First-principles data

crystal & space group & case & functional & remark & energy of substitution [eV] \\
\hline
CaZnF4 & Cmmm & Al substituting for Ca, 1 in 4 & LDA & doubtful: it includes the strain energy of another functional's geometry & 3.4 \\
MnSe (manganese(II) selenide) & C2/m & antimony substituting for selenium (Sb$_\text{Se}$), under +2% of biaxial strain in the (11-20) plane, 1 in 18 & BLYP & doubtful: it includes the strain energy of another functional's geometry & 2.6 \\
Sn$_{2}$Ge$_{5}$Si & P3m1 & antimony substituting for silicon (Sb$_\text{Si}$), 1 in 4 & PET-OMat-S (machine-learned potential) & - & 0.2 \\
SiC (carborundum) & Cmc2$_{1}$ & boron substituting for carbon (B$_\text{C}$) (site 1 of 2), under +2% of biaxial strain in the (11-20) plane, 1 in 16 & PBEsol+D3 & doubtful: it includes the strain energy of another functional's geometry & 1.9 \\
MgSiO$_{3}$ (magnesium metasilicate) & Imm2 & germanium substituting for silicon (Ge$_\text{Si}$) (site 1 of 2), 1 in 6 & MACE-MPA-0+D3(BJ) (machine-learned potential) & - & 3.0 \\
Co$_{4}$NbTa & F$\bar{4}$3m & molybdenum substituting for niobium (Mo$_\text{Nb}$), 1 in 4 & GGA-PBEsol & - & 0.6 \\
W$_{2}$GeSi$_{3}$ & Fdd2 & tin substituting for silicon (Sn$_\text{Si}$) (next to 3 Ge, 2 Si and 5 W), 1 in 12 & GGA-PBE & doubtful: it includes the strain energy of another functional's geometry & 1.9 \\
ZnCd$_{2}$MgO$_{4}$ & P3m1 & antimony substituting for magnesium (Sb$_\text{Mg}$), 1 in 4 & GGA-PBEsol & - & 3.5 \\
ZnMgSe$_{2}$ & R3m & gallium substituting for zinc (Ga$_\text{Zn}$), 1 in 7 & r²SCAN & - & 1.5 \\
AlGaP$_{2}$ & P$\bar{4}$m2 & magnesium substituting for gallium (Mg$_\text{Ga}$), 1 in 8 & LDA & doubtful & 0.9 \\
ReMoS$_{2}$Te$_{2}$ & Imm2 & chlorine substituting for sulfur (Cl$_\text{S}$) (next to 2 Mo and 1 Re), 1 in 8 & GGA-PBE & doubtful: it includes the strain energy of another functional's geometry & 0.6 \\
SnSiC2 & P3m1 & Ga substituting for Si (site 1 of 2), 1 in 8 & LDA & doubtful: it includes the strain energy of another functional's geometry & 1.7 \\
Hf2ZrS6 & P-3m1 & Cl substituting for S (site 1 of 3), 1 in 24 & PBE+D3(BJ) & - & -0.3 \\
In2GaTe2Se & P3m1 & Ge substituting for Ga, 1 in 4 & MACE-MPA-0 (machine-learned potential) & - & 0.4 \\
SnGe9 & R3m & In substituting for Sn, 1 in 4 & PET-OMat-S (machine-learned potential) & - & 0.3 \\
InGaP2 & R-3m & O substituting for P, 1 in 14 & SevenNet-l3i5 (machine-learned potential) & - & -3.1 \\